DFT results

compound & system & method & remark & result \\
\hline
amorphous oxide with a metal composition of In:Ga:Zn = 1:3:6 & Ga atom (neighbours O at 1.84, 1.84, 1.85 and 1.87 Å; nearest metal Zn at 2.95 Å; 2.94 Å from the defect) at interstitial H (charge 0; as H on metal; nearest metals Zn at 1.8 Å, Zn at 1.8 Å, Ga at 2.9 Å, Ga at 2.9 Å and Zn at 3.2 Å) & LAK on r2SCAN geometries & a learned potential made the glass; the structure isn't a minimum in HSE06; the isotropic part lacks core polarization; this form is never the stable one in HSE06 & ⁶⁹Ga isotropic hyperfine coupling constant -46.4 MHz; principal ⁶⁹Ga hyperfine coupling constant of smallest magnitude -44.4 MHz; principal value of A(⁶⁹Ga) with the second-largest magnitude -46.7 MHz; largest-magnitude principal value of the ⁶⁹Ga hyperfine tensor -48.1 MHz \\
a-InGaZnO4 (low density, 5.53 g/cc) & Ga atom (neighbours O at 1.81, 1.82 and 1.83 Å; H at 1.73 Å; nearest metal Zn at 3.15 Å; 1.73 Å from the defect) at an O vacancy holding two H (charge +1; as two H on metals; the missing O was bonded to 1 Ga and 2 Zn; nearest metals Zn at 1.8 Å, Ga at 2.2 Å, Zn at 2.5 Å, Zn at 3.3 Å and Ga at 3.7 Å) & r2SCAN meta-GGA & a learned potential made the glass; the structure isn't a minimum in HSE06; this method's Ga and In couplings were 30 to 70% too small in two measured radicals; the isotropic part lacks core polarization; this form is never the stable one in HSE06 & ⁶⁹Ga isotropic hyperfine coupling constant -42.7 MHz; principal ⁶⁹Ga hyperfine coupling constant of smallest magnitude -18.2 MHz; principal value of A(⁶⁹Ga) with the second-largest magnitude -54.2 MHz; largest-magnitude principal value of the ⁶⁹Ga hyperfine tensor -55.6 MHz \\
amorphous Ga2O3 & Ga atom (neighbours O at 1.85, 1.85 and 1.89 Å; nearest metal Ga at 2.82 Å; 1.41 Å from the defect) with the most spin in its sphere at an O vacancy holding one H (charge 0; as H on metal; the missing O was bonded to 3 Ga; nearest metals Ga at 1.4 Å, Ga at 1.8 Å, Ga at 2.6 Å, Ga at 3.4 Å and Ga at 3.5 Å) & LAK on r2SCAN geometries & not checked against measurements; a learned potential made the glass; the isotropic part lacks core polarization; this form is never the stable one in HSE06 & ⁶⁹Ga isotropic hyperfine coupling constant 2206 MHz; principal ⁶⁹Ga hyperfine coupling constant of smallest magnitude 2131 MHz; principal value of A(⁶⁹Ga) with the second-largest magnitude 2137 MHz; largest-magnitude principal value of the ⁶⁹Ga hyperfine tensor 2351 MHz \\
amorphous GaZnO_x (Ga/Zn = 5/1) & Ga atom (neighbours O at 1.81, 1.86, 1.88 and 1.93 Å; nearest metal Zn at 2.93 Å; 4.47 Å from the defect) at an O vacancy (charge +1; the missing O was bonded to 3 Ga; nearest metals Ga at 1.9 Å, Ga at 2.1 Å, Ga at 2.2 Å, Zn at 2.9 Å and Ga at 3.0 Å) & r2SCAN meta-GGA & not checked against measurements; a learned potential made the glass; it may ionize in a larger cell; this method's Ga and In couplings were 30 to 70% too small in two measured radicals; the isotropic part lacks core polarization; this form is never the stable one in HSE06 & ⁶⁹Ga isotropic hyperfine coupling constant 159 MHz; principal ⁶⁹Ga hyperfine coupling constant of smallest magnitude 156 MHz; principal value of A(⁶⁹Ga) with the second-largest magnitude 156 MHz; largest-magnitude principal value of the ⁶⁹Ga hyperfine tensor 167 MHz \\
amorphous InGaO_x (In/Ga = 1/5) & Ga atom (neighbours O at 1.86, 1.86, 1.89 and 1.89 Å; H at 2.07 Å; nearest metal In at 2.98 Å; 2.07 Å from the defect) at interstitial H (charge 0; as H on metal; nearest metals Ga at 2.1 Å, Ga at 2.1 Å, Ga at 2.6 Å, Ga at 3.0 Å and Ga at 3.1 Å) & HSE06 on r2SCAN geometries & a learned potential made the glass; this method's Ga and In couplings were 30 to 70% too small in two measured radicals; the isotropic part lacks core polarization; this form is never the stable one in HSE06 & ⁶⁹Ga isotropic hyperfine coupling constant -131 MHz; principal ⁶⁹Ga hyperfine coupling constant of smallest magnitude -120 MHz; principal value of A(⁶⁹Ga) with the second-largest magnitude -135 MHz; largest-magnitude principal value of the ⁶⁹Ga hyperfine tensor -138 MHz \\
amorphous GaZnO_x (Ga/Zn = 1/2) & metal with the most spin at an O vacancy holding one H (charge 0; with one electron trapped on metals) & HSE06 on r2SCAN geometries & not checked against measurements; a learned potential made the glass; this method's Ga and In couplings were 30 to 70% too small in two measured radicals; the isotropic part lacks core polarization; such forms are almost never the stable ones; some sites may ionize in a larger cell & isotropic ⁶⁹Ga hyperfine coupling (mean over 8 sites where that is Ga) 2168 MHz; isotropic ⁶⁹Ga hyperfine coupling (lowest of 8 sites where that is Ga) 1173 MHz; isotropic ⁶⁹Ga hyperfine coupling (highest of 8 sites where that is Ga) 3214 MHz; scatter (1σ) of the isotropic ⁶⁹Ga hyperfine coupling (over 8 sites where that is Ga) 720 MHz \\
amorphous GaZnO_x (Ga/Zn = 1/1) & Ga atom (neighbours O at 1.83, 1.83, 1.86 and 1.87 Å; nearest metal Zn at 3.12 Å; 4.72 Å from the defect) at an O vacancy (charge +1; the missing O was bonded to 2 Ga and 2 Zn; nearest metals Ga at 1.9 Å, Zn at 1.9 Å, Zn at 2.5 Å, Zn at 3.0 Å and Ga at 3.1 Å) & r2SCAN meta-GGA & not checked against measurements; a learned potential made the glass; this method's Ga and In couplings were 30 to 70% too small in two measured radicals; the isotropic part lacks core polarization; this form is never the stable one in HSE06 & ⁶⁹Ga isotropic hyperfine coupling constant 144 MHz; principal ⁶⁹Ga hyperfine coupling constant of smallest magnitude 140 MHz; principal value of A(⁶⁹Ga) with the second-largest magnitude 140 MHz; largest-magnitude principal value of the ⁶⁹Ga hyperfine tensor 154 MHz \\
amorphous GaZnO_x (Ga/Zn = 2/1) & Ga atom (neighbours O at 1.81, 1.85, 1.88 and 1.88 Å; nearest metal Ga at 3.01 Å; 4.17 Å from the defect) at an O vacancy (charge +1; the missing O was bonded to 2 Ga and 1 Zn; nearest metals Ga at 1.5 Å, Zn at 2.3 Å, Ga at 2.4 Å, Ga at 3.0 Å and Ga at 3.1 Å) & r2SCAN meta-GGA & not checked against measurements; a learned potential made the glass; this method's Ga and In couplings were 30 to 70% too small in two measured radicals; the isotropic part lacks core polarization; this form is never the stable one in HSE06 & ⁶⁹Ga isotropic hyperfine coupling constant 51.0 MHz; principal ⁶⁹Ga hyperfine coupling constant of smallest magnitude 47.9 MHz; principal value of A(⁶⁹Ga) with the second-largest magnitude 48.6 MHz; largest-magnitude principal value of the ⁶⁹Ga hyperfine tensor 56.6 MHz \\
amorphous oxide with a metal composition of In:Ga:Zn = 1:3:2 & Ga atom (neighbours O at 1.81, 1.84 and 1.88 Å; nearest metal Zn at 2.93 Å; 1.62 Å from the defect) with the most spin in its sphere at an O vacancy (charge +1; the missing O was bonded to 1 In, 1 Ga and 2 Zn; nearest metals Ga at 1.6 Å, Zn at 1.8 Å, In at 2.6 Å, Zn at 2.8 Å and Ga at 3.4 Å) & HSE06 on r2SCAN geometries & not checked against measurements; a learned potential made the glass; this method's Ga and In couplings were 30 to 70% too small in two measured radicals; the isotropic part lacks core polarization; this form is never the stable one in HSE06 & ⁶⁹Ga isotropic hyperfine coupling constant 2098 MHz; principal ⁶⁹Ga hyperfine coupling constant of smallest magnitude 2022 MHz; principal value of A(⁶⁹Ga) with the second-largest magnitude 2025 MHz; largest-magnitude principal value of the ⁶⁹Ga hyperfine tensor 2249 MHz \\